With harmonic transition-state theory on RPBE//rev-vdW-DF2, we obtain for the reaction TiCpCl3* → Ti(cyclo[CCHCHCHCH])Cl3* + H* on Al-terminated Al3Ti(110) precovered with 8.6 Cl per nm² (simulation cell of 1.4 nm² in the surface plane) (remark: the surface itself rearranges; the layer rearranges into a higher form than its reference, and a lower one may exist; may include a further rebuilding of the surface; the layer is metastable; may be too fast, as any rise to the separated fragments isn't counted) a log10 of the reaction probability per collision from the gas (300 °C, if the layer doesn't block it) of -37.3.
With ωB97M-V/SMD//B3LYP-D4, we obtain for the breaking of the In-As bond in a cluster model of InAs, In(OH)₂(H₂O)-AsH₂, on reaction with OH⁻ in the aqueous phase (etchant at 1 mol/L, no additional explicit waters, hydrolysis path) (remark: this method missed its lab check; includes the metal's uptake of water; the metal may hold too few waters; with so few waters the separated reactants lie too high, so the etchant seems too reactive) a Gibbs energy of the reactant complex relative to the separated reactants (25 °C) of -73.6 kJ/mol, a Gibbs energy of the first transition state relative to the separated reactants (In-O forms and In-As breaks, 25 °C) of 31.1 kJ/mol, a Gibbs energy of the intermediate relative to the separated reactants (with the bond broken and no new group other than water on the metal, 25 °C) of 29.0 kJ/mol, a Gibbs energy of the second transition state relative to the separated reactants (H transfer, 25 °C) of 31.0 kJ/mol and a Gibbs energy of the product complex relative to the separated reactants (25 °C) of -31.3 kJ/mol.
Calculations on the recoil ejection of Cl from the surface of pristine Mo(100) after an uptake of 5.1 Cl atoms nm⁻² (single trajectory, topmost Cl bonded to 2 Mo atoms of the slab and given 4.962 eV of kinetic energy along the outward normal, 0.79 nm² supercell, T = 0 K) with r2SCAN molecular dynamics yield a magnetic moment within the Cl's atomic spheres (at 10.16 fs) of 0.00 μB, a magnetic moment within the Cl's atomic spheres (at 22.25 fs) of 0.00 μB, a magnetic moment within the Cl's atomic spheres (at 36.76 fs) of 0.00 μB, a magnetic moment within the Cl's atomic spheres (at 51.25 fs) of 0.00 μB and a magnetic moment within the Cl's atomic spheres (at 71.91 fs) of 0.00 μB.
Calculations on a bilayer of α-In2Se3-type In2Te3 (fourfold side down) sliding from AbBcA BcCaB to AbBcA CaAbC stacking (stacking sequence read from the bottom up, capital letters denote anions) with rev-vdW-DF2 (remark: not checked against measurements; rough, as the gap is nearly or fully closed; a layer's own planes slip at some shifts, so it may keep its form only by symmetry) yield a change in the electrostatic potential step (vacuum above minus below) of 26.4 mV and a switchable 2D polarization (half the magnitude of the change in the vertical dipole per area) of 0.117 pC/m.
With r2SCAN+rVV10//rev-vdW-DF2, we obtain for the reaction Ir(hfac)(CO)2(g) + 5/2 O3(g) → Ir(s) + CF3CHO(g) + 3/2 CF2O(g) + 1/2 CO2(g) + 3 CO(g) + 5/2 O2(g) (hfac: hexafluoroacetylacetonate) (remark: this method missed its lab check, putting depositions too far uphill) an electronic reaction energy of -6.19 eV, a reaction free energy with each gas at 1 bar (200 °C) of -10.30 eV, a reaction free energy with each gas at 1 bar (300 °C) of -11.10 eV and a reaction free energy with each gas at 1 bar (400 °C) of -11.89 eV.
With LAK ΔSCF on r2SCAN geometries, we obtain for an O atom (neighbours Ga at 1.81 Å (which has 4 O), Zn at 2.06 Å (5 O), In at 2.23 Å (6 O), In at 2.31 Å (6 O); 2.72 Å from the defect) at an O vacancy (charge +2; the missing O was bonded to 1 In, 2 Ga and 1 Zn; nearest metals Zn at 2.4 Å, Ga at 2.5 Å, In at 2.8 Å, Ga at 2.9 Å and Ga at 3.5 Å) in In-Ga-Zn oxide (amorphous, 3:2:1 metal atomic ratio) (remark: not checked against measurements; a learned potential made the glass; without the cell's charged background, about 0.2 eV higher per unit of positive charge) a core-level O 1s binding-energy shift (relative to its element's mean in the defect-free film) of 0.66 eV.
With r2SCAN+rVV10, we obtain for restructured low-cristobalite SiO₂(101) carrying NH₂, after uptake of 0.6 HF nm⁻² (lateral cell area of 1.63 nm²) (remark: the surface is metastable, as it has a lower form) a mean Bader charge (added H bonded to 1 N) of 0.34 e and a mean H-N bond length (added H bonded to 1 N) of 1.013 Å.
With r2SCAN+rVV10 on rescaled r2SCAN geometries, we obtain for Cl trapped at a vacancy of N in NbN (P-6m2) (remark: not checked against measurements; the small cell strains the interstitial, raising its energy) a log10 of the vacancies per host atom needed to trap half of the Cl (100 °C) of -113.6, a log10 of the vacancies per host atom needed to trap half of the Cl (400 °C) of -62.8 and a log10 of the vacancies per host atom needed to trap half of the Cl (800 °C) of -39.2.
Calculations on the reaction SiCl₄* → SiCl₃* + Cl* on Co/Si-terminated CoSi(100) precovered with 1.9 (Cp) per nm² (simulation cell of 1.56 nm² in the surface plane) with rev-vdW-DF2 (remark: this method missed its lab check on clean surfaces' barriers; DFT didn't follow the whole path) yield an activation barrier from the adsorbed reactant of 0.36 eV.
With LAK on r2SCAN geometries, we obtain for a Zn atom (bonded to 4 O; 3.86 Å from the defect) at an O vacancy holding two H (charge 0; as two H on metals; the missing O was bonded to 2 In, 1 Ga and 1 Zn; nearest metals Zn at 2.1 Å, Ga at 2.1 Å, In at 2.2 Å, In at 2.3 Å and In at 3.4 Å) in In-Ga-Zn oxide (amorphous, 5:1:3 metal atomic ratio) (remark: such values missed their lab check; a learned potential made the glass) a quadrupole coupling C_Q of ⁶⁷Zn of -23.9 MHz.
With r²SCAN, we obtain for a Zn atom (neighbours O at 1.87, 1.93 and 1.99 Å; nearest metal Ga at 3.06 Å; 2.1 Å from the defect) at an O vacancy with one H 3.0 Å away (charge 0; as H on metal; the missing O was bonded to 2 Ga and 1 Zn; the metals nearest to the vacant site are Zn at 2.1 Å, In at 2.1 Å, In at 2.5 Å, Ga at 3.2 Å and Ga at 3.6 Å) in In-Ga-Zn oxide (amorphous, 2:3:1 metal atomic ratio) (remark: not checked against measurements; a learned potential made the glass; the isotropic part lacks core polarization; this form is never the stable one in HSE06) an isotropic ⁶⁷Zn hyperfine coupling of 26.3 MHz, a principal ⁶⁷Zn hyperfine value (smallest in size) of 20.9 MHz, a principal ⁶⁷Zn hyperfine value (middle in size) of 24.7 MHz and a principal ⁶⁷Zn hyperfine value (largest in size) of 33.3 MHz.
With DD-PBE0 on HSE06 geometries, we obtain for substitutional Al on the Si site paired with substitutional La on the Hf site (Al_Si–La_Hf) in HfSiO₄ (I4₁/amd, #141) (charge -1, spin 1/2, about C1 symmetry, nucleus: Al with 4 O at 1.69 to 1.75 Å, part of the defect, 1.75 Å from the atom with the most spin) (remark: the isotropic part lacks core polarization) an isotropic ²⁷Al hyperfine coupling a of -26.7 MHz and an axial ²⁷Al hyperfine coupling b (A∥ = a + 2b) of 1.20 MHz.
Calculations on Sb on the dangling-bond Si site of N_2O≡Si•, near the Si₄O₅N₂-on-Si(001) interface (depth in a-Si₄O₅N₂ = 4.1 Å, relative to interface 1) with HSE (remark: one site in one model) yield a net spin moment (charge state -1) of 1 μB, a length of the Sb atom's shortest bond, to N (charge state -1) of 2.020 Å, an intrinsic atomic orbital (IAO) charge of the Sb atom (charge state -1) of 0.91 e and a largest Hirshfeld spin of one atom, on Sb (charge state -1) of 0.71 μB.
With rev-vdW-DF2, we obtain for the elementary step Ru(acac)2(CO)₂(ads) → Ru(acac)(CO)₂(ads) + acac(ads) on H-precovered Ru(10-15) (8.9 H/nm²) (1.69 nm² cell, acac: acetylacetonate) (remark: this method missed its lab check on clean surfaces' barriers; the barrier may be too high, as the path starts above the reactants' lowest state; the clean surface was searched harder than the layer; DFT didn't follow the whole path; it binds differently on the clean surface; the clean surface's value is doubtful) an energy of the transition state less that on the clean surface, both relative to the gas of 1.35 eV.
With GGA-PBEsol, we obtain for Zn replacing Cu at the Σ5 [001](310) symmetrical tilt boundary of fcc Cu (40-site bicrystal (narrowest width 3.6 Å, GBs 12 Å apart) with one Zn per 0.20 nm² of GB, stretched normal to the GB plane at 0 K with the lateral cell vectors frozen) (remark: not checked against measurements; too small to tell from the scatter between runs) a change in the ideal tensile strength from the clean boundary's of 0.1 %.
With HSE, we obtain for substitutional As on the Ga site (As_Ga) in monoclinic Ga₂O₃ (charge +1, spin 1/2, on the Ga site with 4 O at a mean 1.84 Å, about Cs symmetry, nucleus: Ga with 6 O at 1.92 to 2.11 Å, 3.54 Å from the atom with the most spin, mean of 2 alike) (remark: this charge is never the stable one) a quadrupole coupling eQVzz/h of ⁶⁹Ga of 18.6 MHz, a field-gradient asymmetry η of 0.81, a net spin on the atom (in its Voronoi cell) of 0.006 electrons, a net s spin on the atom (in its PAW sphere) of 0.003 electrons, a net p spin on the atom (in its PAW sphere) of 0.003 electrons and a net d spin on the atom (in its PAW sphere) of 0.001 electrons.